First-principles data

Crystal & Space group & Functional & Bulk modulus [GPa] \\
\hline
GaGeH3CO3 & P-1 & r2SCAN+D4 & 15 \\